Computed values

[PET-OMat-S+D3(BJ) (machine-learned potential)] Cu4Zr2Se3S3 (Cm) (remark: without LO-TO splitting): top zone-centre optical mode = 358 cm-1
[optB88-vdW] HfSn3S5Se3 (R3m) (remark: doubtful: it includes the strain energy of another functional's geometry): heat of formation = -0.7 eV/atom
[PET-OMAD-S (machine-learned potential)] CdAl4Sb4Te (R3m): lowest q = 0 optical phonon frequency ν_opt (minus sign if imaginary) = 30.29 cm-1
[PET-OMat-S (machine-learned potential)] InGa3TlSb5 (R3m): lowest q = 0 optical phonon frequency ν_opt (minus sign if imaginary) = 21.01 cm-1
[SevenNet-l3i5 (machine-learned potential)] NiSnF6 (R-3) (remark: without LO-TO splitting): top zone-centre optical mode = 572 cm-1
[DFT-HSE06] GaAl2As3 (C222): calculated band gap = 2.1 eV
[DFT-r2SCAN] BaSr3Ca2O6 (C2/m): mean electronic dielectric constant ε_∞ = 3.608, n_∞ (orientational average) = 1.899
[DFT-r2SCAN] Mg4TeO7 (R3): heat of formation = -1.5 eV/atom
[PET-OMAD-S (machine-learned potential)] BeSiSb2 (I-42d) (remark: without LO-TO splitting): top zone-centre optical mode = 513 cm-1
[DSH] palmierite-type Ba3Nb2O8 (R-3m): calculated lowest direct band-gap energy E_dir = 7.681 eV
[SCAN+rVV10] TiIr2Cu (P4/mmm): cell volume per atom = 13 Å3/atom
[HSE03] HfMoSi2C4 (P3m1) (remark: doubtful: the cell is unstable against strain in DFT): c11 = 337.2 GPa, c12 = 147.9 GPa, c13 = 114.9 GPa, c33 = 423.5 GPa, c44 = -110.6 GPa